DFT results

crystal  symmetry  case  functional  remark  result
As-on-Ga substitution close to the Al2O3/In0.5Ga0.5As(001) interface, In0.5Ga0.5As cation-terminated  -  0.6 Å into the In0.5Ga0.5As from interface 1, the upper cation-terminated (001) face of In0.5Ga0.5As against Al2O3, at a site bonded to 2 As + 2 O, Fermi level at the VBM of In0.5Ga0.5As, against grey As and α-Ga  HSE06  one site in one model; a hybrid's energy for a metal is a doubtful reference; not checked against measurements  formation energy, charge state +2 1.10 eV; formation energy, charge state -1 3.51 eV; formation energy, charge state -2 5.13 eV
non-crystalline In-Zn oxide of metal composition In:Zn = 1:1  -  O atom (bonded to 2 In and 2 Zn; 3.05 Å from the defect) at an O vacancy holding one H (charge +1; as H on metal; the missing O was bonded to 1 In and 2 Zn; nearest metals Zn at 1.8 Å, In at 2.1 Å, Zn at 2.4 Å, Zn at 3.4 Å and Zn at 3.5 Å)  r2SCAN  not checked against measurements; a learned potential made the glass; the structure isn't a minimum in HSE06; without the cell's charged background, about 0.2 eV higher per unit of positive charge; with the core hole its sign may differ  initial-state O 1s core-level shift (CLS) from the mean O binding energy in the defect-free film 0.05 eV; ΔEB(O 1s, initial state) with respect to the same site in the defect-free cell -0.01 eV
indium phosphide  #216  ordered alloy with Bi substituting for 1 of 8 P atoms, neutral In8P7Bi cell of symmetry F-43m, in shear on (111) along [11-2], other stresses relaxed  r2SCAN  -  relative volume change at 1.4% shear strain 0.0 %; relative volume change at 3.5% shear strain 0.0 %; relative volume change at 7% shear strain -0.1 %; relative volume change at 10.5% shear strain -0.3 %; relative volume change at 14% shear strain -0.6 %; relative volume change at 17.5% shear strain -1.0 %
cubic rhodium  #225  solute element Mn at the (111)-oriented free surface, unreconstructed, with the B step (close-packed, with a triangular microfacet), on the vicinal (332) surface with terraces 12.3 Å wide, one Mn per 8.0 Å of step, with Mn attached to the step as an adatom  PBEsol  -  height h above the ideal (unrelaxed) step edge -0.19 angstrom; lateral offset from the unrelaxed step edge toward the lower terrace 2.19 angstrom; nearest Mn–Rh separation 2.47 angstrom
interstitial O near the monoclinic HfO2(001)/amorphous SiO2 interface  -  0.1 Å into the monoclinic HfO2 from interface 1, bonded to 1 O at charge +2, bonded to 2 Si at charge -2  r2SCAN  one site in one model; a metastable level in HSE06; includes a wider rearrangement of the stack; the defect moves or rebonds away from this site; not converged with the cell's size; its depth differs with its charge; the same calculation in HSE06 missed its lab check  CTL (+2/+1) relative to the m-HfO2 VBM 1.86 eV; CTL (+1/0) relative to the m-HfO2 VBM 0.40 eV; CTL (0/-1) relative to the m-HfO2 VBM 1.13 eV
amorphous InGaZnO_x (In/Ga/Zn molar ratio 10/1/1)  -  O atom (bonded to 3 In and 1 Zn; 3.89 Å from the defect) at an O vacancy holding one H (charge +1; as H on metal; the missing O was bonded to 4 In; nearest metals In at 2.0 Å, In at 2.5 Å, In at 2.6 Å, In at 3.4 Å and In at 4.2 Å)  r2SCAN  such values missed their lab check; a learned potential made the glass  ¹⁷O QCC (C_Q) -2.37 MHz; EFG tensor asymmetry 0.66
RhCl3 + CH3SH → Rh(CH3S)Cl2 + HCl (gas-phase protonolysis)  -  -  r²SCAN-D4//ωB97X-D3(BJ)  the same calculation in ωB97M-V missed its lab check on activation energies; a ground state's spin is unsure  TS enthalpy relative to isolated reactants (triplet surface, T = 298 K) -93.1 kJ mol⁻¹
zinc-blende gallium arsenide  #216  vacancy–C defect pair (V_As–C_As), charge +1, spin 1/2, about Cs symmetry, nucleus: Ga with 1 C at 1.98 Å and 2 As at 2.46 Å, 4.74 Å from the atom with the most spin  DD-PBE0 on HSE06 geometries  this charge is never the stable one; the isotropic part lacks core polarization  Fermi contact term for ⁶⁹Ga 30.4 MHz; dipolar hyperfine coupling T(⁶⁹Ga) (A∥ = A_iso + 2T) 3.98 MHz